Calculated properties

tetragonal AgPdSc$_2$ (P4/mmm), (110) slab, d$_{slab}$ = 7.0 Å | LDA (remark: doubtful: the k-mesh, or the interpolation on it, may be too coarse) | density of states within about 0.2 eV of the Fermi level: 0.994 states/eV per atom
hexagonal Mo$_5$Ta$_2$C$_3$N$_4$ (P$\bar{6}$m2) | LDA (remark: doubtful: it includes the strain energy of another functional's geometry) | energy of formation: -0.6 eV per atom
tetragonal Mn$_5$Nb$_4$Ta (P4/mmm), (101) slab, d$_{slab}$ = 11.9 Å | WC (remark: doubtful: it includes the strain energy of another functional's geometry) | surface energy: 3.6 J/m²
Mg2ZnO3 (Cmc21) | MACE-MPA-0 (machine-learned potential) | energy of formation: -2.4 eV per atom
orthorhombic Al$_3$GaN$_2$Sb$_2$ (Cmm2) | PBEsol | theoretical band gap: 0.0 eV
tetragonal Al$_4$CoSc$_2$Ge$_2$ (I4/mmm), (100) slab, d$_{slab}$ = 4.0 Å | PET-OMat-S (machine-learned potential) | surface energy: 1.4 J/m²
tetragonal Hf$_2$Sb (I4/mmm), substitutional Bi on the Sb site (Bi$_{Sb}$), substitution level 1/16 | HSE06 | density of states within about 0.4 eV of the Fermi level: 0.560 states/eV per atom
RbH4VO2F4 (C2/c), neutral O vacancy, 24-atom cell | r²SCAN-L | net spin moment of the cell: 4 μB | largest spin moment on one atom: 1.839 μB
tetragonal Ga$_2$Ca$_4$N (I4$_1$/amd) | PET-OMAD-S (machine-learned potential) (remark: without LO-TO splitting) | top optical phonon: 423 cm⁻¹
monoclinic Al$_3$Cu$_7$ (C2/m), (110) slab, d$_{slab}$ = 10.7 Å | LDA (remark: doubtful: it includes the strain energy of another functional's geometry) | surface energy: 1.9 J/m²
monoclinic Ag$_2$Te$_2$S (C2/m), (010) slab, d$_{slab}$ = 8.5 Å | HSE06 | work function: 5.3 eV
orthorhombic AlAuCaSr (Amm2) | BLYP | density of states within about 0.2 eV of the Fermi level: 0.844 states/eV per atom | mean Fermi velocity: 3.905 10⁵ m/s